First-principles data

Task: estimate the optB88-vdW//rev-vdW-DF2 result for the reaction Ti(N(CH3)2)2Cl2* + H* → Ti(N(CH3)2)Cl2* + HN(CH3)2* on N/Ti-terminated TiN(100) (remark: the same calculation in rev-vdW-DF2 missed its lab check; the saddle is only one stage's, and another may be higher; DFT didn't follow the whole path).
Answer: activation barrier from the separately adsorbed reactants 1.48 eV

Task: estimate the harmonic transition-state theory on optB88-vdW//rev-vdW-DF2 result for the elementary step Al(C₂H₅)₃Cl* → Al(C₂H₅)₂Cl* + C₂H₅* on Al₃Sc(111) with mixed Al/Sc termination (remark: the same calculation in rev-vdW-DF2 missed its lab check on barriers).
Answer: log10 of the forward rate constant in s⁻¹ (200 °C) 7.5, log10 of the forward rate constant in s⁻¹ (300 °C) 8.4, log10 of the forward rate constant in s⁻¹ (400 °C) 9.0 and log10 of the backward rate constant in s⁻¹ (300 °C, per site at unit coverages) 3.5

Task: estimate the transition-state theory on r2SCAN+rVV10 result for SnCl4 adsorbed on amorphous Si₂N₂O functionalized with NH₂ at 1.7/nm², OH at 3.4/nm² and NH at 3.4/nm² (lateral cell area 1.18 nm², under 10 Pa of gas) (remark: not checked against measurements; one patch of a glass that a learned potential made; the slab has a lower form).
Answer: log10 of the equilibrium fractional coverage by the intact molecule, ignoring reactions (250 °C) -2.1

Task: estimate the r2SCAN + Landauer transport result for the asymmetric 43.2° grain boundary (5 -8 4)/(-10 -2 1) (Σ35) in bcc Mo (remark: this method missed its lab check).
Answer: specific resistance 0.947 fΩ m², mean electron reflection probability (incident from the (5 -8 4) grain) 52.9 %, mean electron reflection probability (incident from the (-10 -2 1) grain) 54.2 % and Landauer conductance per area 0.5656 ×10¹⁵ S/m²

Task: estimate the optB88-vdW//rev-vdW-DF2 result for decomposition of adsorbed Al(CH₃)₂F to adsorbed Al(CH₃)F and adsorbed CH₃ on the W(110) surface (remark: the same calculation in rev-vdW-DF2 missed its lab check; a bond is so stretched that an adsorbate may be little more than its pieces; no saddle, as the path falls straight to the products; the top lies below the separated reactants or products).
Answer: energy of the proposed path's top above the adsorbed reactant -0.15 eV

Task: estimate the r2SCAN+rVV10 result for a full inhibitor layer of chlorotrimethylsilane (bound by SiMe3Cl + H* → SiC3H9* + HCl) on amorphous HfO₂ with 6.7×10¹⁴ OH/cm² (2.5 molecules per nm² in a 1.19 nm² surface cell) (remark: one patch of a glass that a learned potential made).
Answer: mean length of the Si-O bonds to the surface 1.66 Å, mean Bader charge of a molecule's largest adsorbed fragment 0.84 e and change in the cell's dipole moment from the uninhibited surface (positive if its positive end points outward) 0.15 e Å

Q: What does harmonic transition-state theory on r2SCAN+rVV10//rev-vdW-DF2 give for MoO₂Cl₂(ads) → MoOCl₂(ads) + O(ads) on Si-terminated tetragonal MoSi₂(112) (remark: the same calculation in rev-vdW-DF2 missed its lab check on barriers)?
A: The log10 of the forward rate constant in s⁻¹ (200 °C) is 11.2, the log10 of the forward rate constant in s⁻¹ (300 °C) is 11.5, the log10 of the forward rate constant in s⁻¹ (400 °C) is 11.7, the log10 of the backward rate constant in s⁻¹ (300 °C, per site at unit coverages) is 5.5 and the log10 of the reaction probability per collision from the gas (300 °C) is 0.0.

Q: What does r2SCAN+rVV10 give for AlMe2Cl adsorbed on Pt(111), with a quarter layer of O in fcc hollows (2×2) (adsorbed without dissociation, 0.94/nm²) (remark: at best metastable, as a reacted form is lower in r2SCAN+rVV10)?
A: The net Bader charge on the adsorbate is 0.30 e and the work function change on adsorption is -0.10 eV.